DFT results

| Crystal | System | Method | Remark | Result |
|---|---|---|---|---|
| amorphous HfO₂ surface with OH at an areal density of 6.7 nm⁻² | F atom (bonded to W) of intact adsorbed WF6, adsorption density 0.84 nm⁻² | r2SCAN ΔSCF on r2SCAN+rVV10 geometries | its lab check passed, but had no case like this; one small patch, and a learned potential made the glass; partly dissociated, with a bond stretched by over 18%; a bond of the surface opens | F 1s core-level binding energy (CLBE, from the surface's pre-adsorption vacuum level, aligned to one measured peak) 689.15 eV |
| amorphous SiO2 with 4.1 OH per nm² | F atom (bonded to B; accepting 2 H bonds from O) of intact adsorbed BF3, coverage 0.69 per nm² | HSE06 ΔSCF on r2SCAN+rVV10 geometries | its lab check passed, but had no case like this; one small patch, and a learned potential made the glass; the surface is metastable, as it has a lower form; at best metastable, as a reacted form is lower | F 1s core-level binding energy (CLBE, from the surface's pre-adsorption vacuum level, aligned to one measured peak) 692.37 eV |
| bare Rh(111) slab | F atom (in F5Mo; bonded to Mo, and to Rh of the surface; F-Mo 2.04 Å, F-surface Rh 2.23 Å; one of 2 alike) of the adsorbed product of the step MoF6 → MoF5* + F*, adsorption density 1.01 nm⁻² | PBEsol ΔSCF on r2SCAN+rVV10 geometries | its lab check passed, but had no case like this; the product may have lower forms | fluorine 1s electron binding energy below the Fermi level after calibration against a single experimental peak 683.27 eV |
| F-terminated Si(100)-(2×1) (one F per dimer atom) | surface F atom (bonded to Si of the adsorbate; 0.5 Å above the adsorbate-free surface's top heavy atom) beside reacted SiHMe3 (split into C3H9FSi (with F from the slab, with no bond to the surface) and H (on Si)), adsorption density 0.85 nm⁻² | HSE06 ΔSCF on r2SCAN+rVV10 geometries | its lab check passed, but had no case like this; other products may be lower | F 1s core-level binding energy (CLBE, from the surface's pre-adsorption vacuum level, aligned to one measured peak) 691.57 eV |